[r²SCAN] Y4Hf3O12 (P-1, triclinic), (112) slab, terminated by O over O and 4 O, from the bulk band edges: EA = 1.60 eV
[HSE] Mn3Nb(PO4)4 (P1, triclinic), (01-1) slab, terminated by half a plane of O over Mn, from the bulk band edges: EA = 3.70 eV
[r2SCAN with HSE06 band edges] NaNO (P21/c), C on O's site, site 4e at 0.27 0.55 0.18: full width at half maximum of the emission band at room temperature for electron capture at charge +1 = 0.87 eV
[r²SCAN] YbNi2B2C (I4/mmm, tetragonal), (101) slab, terminated by Yb over Ni: work function = 2.45 eV
[HSE] PdS1.5Se0.5 (Pbca), random alloy: energy gap Eg from the VBM to the CB valley at k ≈ (0.29, 0.36, 0) = 1.04 eV
[r2SCAN with HSE06 band edges] beta-BaZrF6, zirconium interstitial, in the growth limit that most favours this defect (remark: further charges may be stable): defect formation energy of the +4 charge state for EF at the valence band edge = -21.67 eV, defect formation energy of the +3 charge state for EF at the valence band edge = -16.67 eV, defect formation energy of the +2 charge state for EF at the valence band edge = -10.08 eV, defect formation energy of the +1 charge state for EF at the valence band edge = -3.38 eV, defect formation energy of the 0 charge state for EF at the valence band edge = 4.11 eV
[HSE] Sr2VN3 (C2/c, monoclinic), nitrogen-site sulfur, Wyck. 8f, x/a = 0.22, y/b = 0.34, z/c = 0.37 (remark: further charges may be stable): trap level Et − Ev (1+/0) = 1.89 eV, donor ionization energy (1+/0) = 0.64 eV
[r²SCAN] beta-BaP2O6: calculated bandgap = 6.24 eV